Simulation summary

Crystal & Space group & System & Method & Remark & Result \\
\hline
fcc Ni & - & vanadium substitutional & GGA-PBEsol & the same calculation in RPBE missed its lab check & isotropic principal value of the elastic dipole (positive if it expands the crystal) 1.8 eV \\
CaF2-type NiSi$_2$ & - & nickel-site titanium ($\mathrm{Ti_{Ni}}$) & RPBE & not checked against measurements & isotropic principal value of the elastic dipole (positive if it expands the crystal) 10.2 eV \\
Ag & Fm$\bar{3}$m & sulfur substitutional ($\mathrm{S_{Ag}}$) & r²SCAN & the same calculation in PBEsol missed its lab check & isotropic principal value of the elastic dipole (positive if it expands the crystal) 0.8 eV \\
Si-I & - & interstitial iron ($\mathrm{Fe_{i}}$), global-minimum configuration found for each charge state & HSE & - & isotropic principal value of the elastic dipole (positive if it expands the crystal) (charge 0) 0.7 eV \\
fluorite-type CoSi$_2$ & - & cobalt-site rhodium ($\mathrm{Rh_{Co}}$) & GGA-PBEsol & not checked against measurements & isotropic principal value of the elastic dipole (positive if it expands the crystal) 8.2 eV \\
zincblende SiGe & F$\bar{4}$3m & silicon self-interstitial ($\mathrm{Si_{i}}$), atomically ordered alloy, global-minimum geometry for each charge state q & HSE & not checked against measurements & isotropic principal value of the elastic dipole (positive if it expands the crystal) (charge +2, Fermi level at the valence band top) 8.7 eV \\
rock-salt TiN & Fm-3m & B on N's site & RPBE & not checked against measurements & isotropic principal value of the elastic dipole (positive if it expands the crystal) 5.3 eV \\
zincblende InP & F$\bar{4}$3m & interstitial aluminum ($\mathrm{Al_{i}}$), lowest-energy structure on the migration pathway & r²SCAN & this method missed its lab check & isotropic principal value of the elastic dipole (positive if it expands the crystal) (charge +3, Fermi level at the valence band top) 10.3 eV \\
zincblende GaAs & - & interstitial titanium ($\mathrm{Ti_{i}}$), global-minimum configuration found for each charge state & HSE & - & isotropic principal value of the elastic dipole (positive if it expands the crystal) (charge +1, Fermi level at the valence band top) 5.6 eV \\
CsCl-type RuAl & - & ruthenium-site cadmium ($\mathrm{Cd_{Ru}}$) & r²SCAN & not checked against measurements & isotropic principal value of the elastic dipole (positive if it expands the crystal) 8.8 eV \\
Ta & Im-3m & Be on Ta's site & r²SCAN & the same calculation in PBEsol missed its lab check & isotropic principal value of the elastic dipole (positive if it expands the crystal) -8.5 eV \\
face-centered cubic Co & - & rhodium substitutional ($\mathrm{Rh_{Co}}$) & RPBE & this method missed its lab check & isotropic principal value of the elastic dipole (positive if it expands the crystal) 5.0 eV \\
Nb & Im$\bar{3}$m & titanium substitutional ($\mathrm{Ti_{Nb}}$) & r²SCAN & the same calculation in PBEsol missed its lab check & isotropic principal value of the elastic dipole (positive if it expands the crystal) -1.1 eV \\
body-centered cubic W & - & antimony substitutional ($\mathrm{Sb_{W}}$) & GGA-PBEsol & this method missed its lab check & isotropic principal value of the elastic dipole (positive if it expands the crystal) 6.8 eV \\
MgO & Fm$\bar{3}$m & magnesium-site lead ($\mathrm{Pb_{Mg}}$), global-minimum configuration found for each charge state & r²SCAN & the supercell may bias an open shell's anisotropy; not checked against measurements & isotropic principal value of the elastic dipole (positive if it expands the crystal) (charge +1, Fermi level at the valence band top) 16.8 eV \\
face-centered cubic Al & - & cobalt substitutional ($\mathrm{Co_{Al}}$) & RPBE & the same calculation in PBEsol missed its lab check & isotropic principal value of the elastic dipole (positive if it expands the crystal) -6.1 eV \\
B2 NiAl & - & nickel-site tungsten ($\mathrm{W_{Ni}}$) & GGA-PBEsol & not checked against measurements & isotropic principal value of the elastic dipole (positive if it expands the crystal) 9.3 eV \\
diamond-cubic Ge & Fd$\bar{3}$m & tantalum substitutional ($\mathrm{Ta_{Ge}}$), global-minimum configuration found for each charge state & r²SCAN & - & isotropic principal value of the elastic dipole (positive if it expands the crystal) (charge -1, Fermi level at the valence band top) 4.4 eV \\
BN & F$\bar{4}$3m & interstitial fluorine ($\mathrm{F_{i}}$), lowest-energy structure on the migration pathway & GGA-PBEsol & depends on the cell's size; not checked against measurements & isotropic principal value of the elastic dipole (positive if it expands the crystal) (charge -1, Fermi level at the valence band top) 28.3 eV \\
CaF$_2$ & Fm$\bar{3}$m & interstitial lithium ($\mathrm{Li_{i}}$), lowest-energy structure on the migration pathway & r²SCAN & not checked against measurements & isotropic principal value of the elastic dipole (positive if it expands the crystal) (charge +1, Fermi level at the valence band top) 2.3 eV \\
Cu & Fm$\bar{3}$m & gold substitutional ($\mathrm{Au_{Cu}}$) & RPBE & the same calculation in PBEsol missed its lab check & isotropic principal value of the elastic dipole (positive if it expands the crystal) 5.4 eV \\
3C-SiC & - & interstitial magnesium ($\mathrm{Mg_{i}}$), lowest-energy structure on the migration pathway & r²SCAN & not checked against measurements & isotropic principal value of the elastic dipole (positive if it expands the crystal) (charge +2, Fermi level at the valence band top) 19.2 eV \\
Rh & Fm$\bar{3}$m & interstitial hydrogen ($\mathrm{H_{i}}$), lowest-energy structure on the migration pathway & r²SCAN & the same calculation in PBEsol missed its lab check & isotropic principal value of the elastic dipole (positive if it expands the crystal) 4.3 eV \\
zincblende AlAs & F$\bar{4}$3m & aluminum-site silicon ($\mathrm{Si_{Al}}$), global-minimum configuration found for each charge state & HSE & not checked against measurements & isotropic principal value of the elastic dipole (positive if it expands the crystal) (charge +1, Fermi level at the valence band top) -2.0 eV \\